| compound | symmetry | case | method | remark | result |
|---|---|---|---|---|---|
| Bi3SbTe6 | R-3m | N on Te's site, an ordered alloy, on the 6c site with 3 Bi neighbours at a mean 3.07 Å | hybrid DFT (HSE06) | - | distance from the N atom to its nearest neighbour, Bi (charge -1) 2.23 Å; displacement of the N atom from the lattice site (charge -1) 1.00 Å |
| F-modified Si(100) (13.5 F nm⁻² added to the bare p(2×2) buckled-dimer reconstruction) | - | one impact of a neutral 25 eV He atom, incident along the normal, on a line that passes 0.72 Å from F 1.0 Å above the top and 1.81 Å from Si 0.2 Å below the top, slab at 0 K, depths below the host's highest atom, negative above it | r2SCAN molecular dynamics | one trajectory, not a mean | depth of the projectile (at 0.4 fs) -3.70 Å; depth of the projectile (at 2.2 fs) -3.05 Å; depth of the projectile (at 4.1 fs) -2.40 Å; depth of the projectile (at 6 fs) -1.79 Å; depth of the projectile (at 8.6 fs) -1.19 Å; depth of the projectile (at 10.8 fs) -0.81 Å |
| amorphous multicomponent oxide with In, Ga and Zn cations in a mole ratio of 3:1:1 | - | O atom (bonded to 2 In and 1 Ga at 1.83 to 2.20 Å), defect-free, quenched sample 7 | r2SCAN with semicore states | such values missed their lab check; a learned potential made the glass | quadrupole coupling C_Q of ¹⁷O 5.34 MHz |
| HF–H3PO4 mixed-etchant cleavage of the Si-O bond of Si(OH)3-OH in aqueous solution | - | 3 further explicit waters, etchant at 1 mol/L, its parts already together, associative path | ωB97M-V/C-PCM//B3LYP-D4 | this method missed its lab check; in ωB97M-V/SMD it lies below a neighboring minimum, so is no barrier from that side | Gibbs energy of the second transition state relative to the separated reactants (H transfer, 25 °C) 31.5 kJ/mol |
| O3 on a graphite(0001) slab | - | coverage 0.77 per nm², intact | r2SCAN+rVV10 | - | deformation energy of the surface 0.00 eV; deformation energy of the adsorbate 0.03 eV; interaction energy of the deformed adsorbate and surface -0.46 eV; nonlocal dispersion term of the adsorption energy -0.14 eV; zero-point energy change on adsorption 0.00 eV; highest harmonic wavenumber of the adsorbate 1127 cm-1 |
| Al(CH3)3 adsorbed on the ZrAl3(110) surface, D0₂₃ structure, Al-terminated | - | - | detailed balance with unit sticking on rev-vdW-DF2 | this method missed its lab check on binding energies; some starts fell apart, so it may be short-lived | log10 of the desorption rate constant in s⁻¹ (200 °C) 5.9; log10 of the desorption rate constant in s⁻¹ (300 °C) 8.0; log10 of the desorption rate constant in s⁻¹ (400 °C) 9.4 |
| zinc blende GaSb | - | interstitial aluminum atom, charge +1, no free-carrier scattering, 1e20 defects/cm³ | r2SCAN + T-matrix and Boltzmann transport | this method missed its lab check on dopants that give free carriers; the defect's scattering is probably a little low | lattice thermal conductivity at 300 K (with only the defect's force-constant change, as if it had no mass) 21.6 W/(m K) |
| indium gallium oxide (amorphous, 1 In per 5 Ga) | - | Ga atom (bonded to 4 O; 3.57 Å from the defect) at an O vacancy holding one H (charge +1; as H on metal; the missing O was bonded to 3 Ga; nearest metals Ga at 1.8 Å, Ga at 1.9 Å, Ga at 2.2 Å, Ga at 3.6 Å and Ga at 3.8 Å) | HSE06 on r2SCAN geometries | such values missed their lab check; a learned potential made the glass | quadrupole coupling C_Q of ⁷¹Ga 18.2 MHz |
| a free-standing (001) film of 6 cation layers cut from tetragonal (P42/nmc) Hf0.5Zr0.5O2 | - | indexed on a 3.6 × 3.6 × 5.2 Å cell, Hf and Zr in alternate planes, with 2 × (O replaced by 2 F) on each face per 26 Å² cell | one-shot HSE06 on r2SCAN+rVV10 orbitals and geometries | not checked against measurements; it may have no barrier to the lower form; only metastable | surface energy (mean of both faces, relative to the crystal and free HF and H2O at 0 K) -0.83 J/m2; energy relative to the bulk monoclinic (P21/c) phase and free HF and H2O at 0 K -96.1 meV per cation |
| SiGe etching by aqueous HF2⁻ plus NH4⁺ (cluster GeH2(OH)-SiH3, Ge-Si bond broken) | - | 3 further explicit waters, etchant at 1 mol/L, its parts already together, direct path with no adduct | r2SCAN-D4/SMD//B3LYP-D4 | this method missed its lab check; the change with temperature is unreliable; ωB97M-V's barriers for Ge and SiGe are far above those from measured etch rates | log10 of the Eyring rate per bond in s⁻¹ (80 °C, 1 mol/L of preassociated etchant) -9.7 |
| amorphous multicomponent oxide with In, Ga and Zn cations in a mole ratio of 4:1:1 | - | O atom (bonded to 2 In, 1 Ga and 1 Zn; 2.83 Å from the defect) at interstitial H (charge -1; as H on metal; nearest metals Zn at 1.7 Å, In at 1.8 Å, Ga at 2.8 Å, In at 3.3 Å and In at 3.4 Å) | DFT (r2SCAN) | not checked against measurements; a learned potential made the glass; usually not the lowest form at this charge; without the cell's charged background, about 0.2 eV higher per unit of positive charge; with the core hole its sign may differ | initial-state O 1s binding-energy shift (relative to its element's mean in the defect-free film) 0.30 eV; initial-state O 1s binding-energy shift (relative to the same atom without the defect) -0.02 eV |
| reaction CoCp(CO)2* → Co(CO)2* + (Cp)* on Co(0001) | - | - | rev-vdW-DF2 | this method puts whole depositions too far uphill | reaction energy (each species adsorbed separately) -0.07 eV |
| hydroxylated wurtzite ZnO(0001) surface with 5.6 OH per nm² in bridge sites | - | surface O atom (bonded to H and 2 Zn; 0.2 Å above the adsorbate-free surface's top heavy atom) beside the adsorbed product of the step O-GaMe2* + H2O → O-GaMe(OH)* + CH4 (earlier: GaMe3 binds at O-H and loses Me as CH4), coverage 0.92 per nm² | r2SCAN on r2SCAN+rVV10 geometries | the slab has an unscreened polarization field; the product may have lower forms | Bader charge of O (ground state) -1.28 e; Bader charge of O (with the core hole, counting its charge) -0.80 e |
| amorphous multicomponent oxide with In, Ga and Zn cations in a mole ratio of 2:1:3 | - | O atom (bonded to 2 In and 2 Zn; 3.10 Å from the defect) at interstitial H (charge -1; as a hydroxyl; nearest metals Zn at 2.3 Å, Zn at 2.4 Å, Zn at 2.5 Å, Zn at 2.6 Å and In at 2.8 Å) | HSE06 on r2SCAN geometries | such values missed their lab check; a learned potential made the glass; metals trap two of the electrons, and in HSE06 such forms are almost never as stable as charge +1; includes a lasting rearrangement of the glass | quadrupole coupling C_Q of ¹⁷O 1.64 MHz |
| CO adsorbed on chlorinated α-Al2O3(0001) bearing 5.1 terminal Cl and 5.1 bridging OH per nm² | - | coverage 0.73 per nm², intact | r2SCAN+rVV10 | - | net Bader charge on the adsorbate 0.00 e; vacuum level shift on adsorption -0.16 eV |
| amorphous In-Ga-Zn oxide (In:Ga:Zn = 1:1:4) | - | Zn atom (bonded to 4 O; 3.60 Å from the defect) at interstitial H (charge -1; as H on metal; nearest metals Zn at 1.7 Å, In at 2.0 Å, Zn at 2.8 Å, In at 3.3 Å and Zn at 3.4 Å) | HSE06 on r2SCAN geometries | such values missed their lab check; a learned potential made the glass; usually not the lowest form at this charge | quadrupole coupling C_Q of ⁶⁷Zn 31.0 MHz |
| amorphous multicomponent oxide with In, Ga and Zn cations in a mole ratio of 2:1:1 | - | O atom (bonded to 4 In; 3.45 Å from the defect) at an O vacancy (charge 0; the missing O was bonded to 1 In, 2 Ga and 1 Zn; nearest metals Ga at 1.6 Å, Ga at 1.6 Å, In at 2.2 Å, Zn at 2.4 Å and In at 3.7 Å) | DFT (r2SCAN) | such values missed their lab check; a learned potential made the glass; the sign means little, as η is near 1 | quadrupole coupling C_Q of ¹⁷O -2.91 MHz; field-gradient asymmetry η 1 |
| a single W adatom on Mo(110) with Au in a quarter of its top layer | - | - | transition-state theory on PBEsol with r2SCAN+rVV10's prefactor | not checked against measurements; the adatom is metastable, as it's lower once it enters or rearranges the surface; the added element's arrangement is assumed | rate per path of hopping in the easiest direction (25 °C) 8.3e-14 s⁻¹; rate per path of hopping in the easiest direction (100 °C) 1.1e-08 s⁻¹; rate per path of hopping in the easiest direction (250 °C) 0.0073 s⁻¹; rate per path of hopping in the easiest direction (400 °C) 12 s⁻¹ |
| RhO(acac)(ads) → RhO(ads) + acac(ads) on Rh(100) | - | acac: acetylacetonate | harmonic transition-state theory on rev-vdW-DF2 | this method missed its lab check on barriers | log10 of the forward rate constant in s⁻¹ (200 °C) 5.4; log10 of the forward rate constant in s⁻¹ (300 °C) 6.7; log10 of the forward rate constant in s⁻¹ (400 °C) 7.6; log10 of the backward rate constant in s⁻¹ (300 °C, per site at unit coverages) 9.0 |
| zircon-type ZrSiO4 | - | iridium incorporated on the silicon sublattice | hybrid DFT (HSE06) | - | zero phonon line (hole capture at charge -1) 3.75 eV; relaxation energy (hole capture at charge -1) 0.82 eV; mean phonon energy (hole capture at charge -1) 84 meV; lower bound on the Huang Rhys factor (hole capture at charge -1) 9.7; classical barrier to nonradiative capture (hole capture at charge -1) 2.64 eV; emission peak if radiative (hole capture at charge -1) 2.93 eV |
| intact Si–O bond near the amorphous Al2O3/amorphous SiO2 interface | - | 0.4 Å into the amorphous Al2O3 from interface 1, total charge 0, reaction: Si-O + H2 → Si-H + H-O | DFT (r2SCAN) | one path at one site in one model; more than one step, with one saddle converged; not checked against measurements | energy of the transition state relative to the neutral site alone and H2 in the gas 3.08 eV |
| cubic Y2O3 | Ia-3 | silicon incorporated on the yttrium sublattice adjacent to silicon incorporated on the yttrium sublattice, charge +2, on the Y site with 6 O at 2.25 to 2.33 Å, atom: O with 1 Si at 1.69 Å and 3 Y at 2.43 to 2.54 Å, 1.7 Å from the defect | DFT (r2SCAN) | - | Bader charge of O (ground state) -1.58 e; change in the Bader charge of O (from the perfect crystal) -0.11 e |
| polar orthorhombic HfO2 (space group 29) with cation-site Lu at 6.25% and compensating O vacancies on 1.56% of the O sublattice | - | (001) film at -2% biaxial strain, one quasi-random Hf30Lu2O63 cell | DFT (PBEsol) | not checked against measurements | mean static permittivity (at fixed strain) 20.6; static permittivity normal to the film (at fixed strain) 21.8; mean optical permittivity 5.09; static permittivity along the long axis a (at fixed strain) 18.3; static permittivity along b (at fixed strain) 21.7; static permittivity along the polar axis c (at fixed strain) 21.8 |
| TaAl3 | I4/mmm | decohesion between adjacent (110) planes, D022 structure, cut between atomic planes 1.36 Å apart, with Al outermost on one side and Ta and Al on the other | RPBE on rescaled r2SCAN geometries | not checked against measurements | relaxed work of separation (both faces together, in the 1×1 cell) 3.57 J/m² |
| bare Ge(100) with asymmetric dimers in a p(2×2) arrangement | - | reaction TiCl3* → TiCl2* + Cl* (further dissociation; following TiCl4 → TiCl3* + Cl*; the grafted Ti is bonded to two Ge of the surface), 1.28 nm² cell | RPBE//r2SCAN+rVV10 | not checked against measurements; a state may be no true minimum | reaction energy 1.19 eV |
| a-HfO2 with OH at 6.7 per 100 Å² | - | recoil ejection of OH from the surface, kick along the outward normal to the group OH as a whole, which has 2 O-Hf bonds to the surface and whose O lies 1.41 Å below the highest atom, 1.19 nm² cell at 0 K, one trajectory after a recoil of 8.147 eV | r2SCAN molecular dynamics | a learned potential made the glass | kinetic energy of the OH along the normal (at 5.73 fs) 7.02 eV; kinetic energy of the OH along the normal (at 12.15 fs) 5.15 eV; kinetic energy of the OH along the normal (at 18.32 fs) 3.91 eV; kinetic energy of the OH along the normal (at 26.68 fs) 2.86 eV; kinetic energy of the OH along the normal (at 37.16 fs) 2.01 eV; kinetic energy of the OH along the normal (at 47.66 fs) 1.67 eV |
| RuCl2(CO)3* → RuCl2(CO)2* + CO* on Ru(0001) precovered with 23.6 B atoms/nm² | - | 1.02 nm² cell | harmonic transition-state theory on optB88-vdW//rev-vdW-DF2 | the same calculation in rev-vdW-DF2 missed its lab check on clean surfaces' barriers; the layer has a lower arrangement that the search missed; the barrier may be too high, as the path starts above the reactants' lowest state; the saddle has no imaginary mode on a rigid slab; the search may have missed a lower arrangement of the layer; a lower path, on which other bonds change too, may exist; may be too fast, as any rise to the separated fragments isn't counted | log10 of the reaction probability per collision from the gas (300 °C) 0.0 |
| the gas-phase dissociation MnCp(C2H4)(CO)2⁻ (in loosely held pieces) → MnCp(CO)2⁻ + C2H4 | - | - | ωB97M-V//ωB97X-D3(BJ) | not checked against measurements; the double hybrid and the other functionals disagree | dissociation energy at 0 K 0.16 eV |
| α-cristobalite SiO2(101) with 4.9 single silanols per nm² | - | reaction O-H* + TiCp(OMe)3 → O-Ti(C5H5)(OMe)2* + MeOH (first ligand exchange), 1.63 nm² cell | r2SCAN+rVV10 | this method missed its lab check on barriers | activation barrier (from the adsorbed state) 0.48 eV; transition-state energy (relative to the separated reactants) -0.88 eV; reverse barrier (from the adsorbed products) 0.61 eV; overall barrier (largest rise from any state to a later one, desorption included) 0.70 eV |
| wurtzite AlN | P63mc | Zr on Al's site next to Zr on Al's site, charge +1, spin 1/2, about Cs symmetry, nucleus: Al with 4 N at 1.88 to 1.89 Å, 3.19 Å from the atom with the most spin, mean of 2 alike | r2SCAN on HSE06 geometries | - | quadrupole coupling eQVzz/h of ²⁷Al 2.42 MHz; net spin on the atom (in its Voronoi cell) 0.004 electrons |
| O vacancy with added 2 F near the interface of nitrided SiO2 on the polar faces of 4H-SiC | - | 0.9 Å into the amorphous SiO2 from interface 1, the Si face, (0001), of 4H-SiC against nitrided SiO2 | HISS | one site in one model; not checked against measurements | binding energy (positive if bound) relative to 2 free F atoms (charge 0 before and after) 11.13 eV; binding energy (positive if bound) relative to 2 free F atoms (Fermi level at the VBM of 4H-SiC) 9.98 eV; binding energy (positive if bound) relative to 2 free F atoms (Fermi level at mid-gap of 4H-SiC) 11.13 eV; binding energy (positive if bound) relative to 2 free F atoms (Fermi level at the CBM of 4H-SiC) 11.13 eV |
| amorphous multicomponent oxide with In, Ga and Zn cations in a mole ratio of 4:2:3 | - | O atom (bonded to 2 In and 1 Ga; 2.53 Å from the defect) at an O vacancy with one H 2.7 Å away (charge -1; as H on metal; the missing O was bonded to 1 In, 1 Ga and 1 Zn; the metals nearest to the vacant site are Zn at 1.8 Å, In at 1.8 Å, In at 2.8 Å, In at 2.9 Å and Ga at 3.1 Å) | LAK on r2SCAN geometries | such values missed their lab check; a learned potential made the glass; metals trap two of the electrons, and in HSE06 such forms are almost never as stable as charge +1 | quadrupole coupling C_Q of ¹⁷O 4.46 MHz |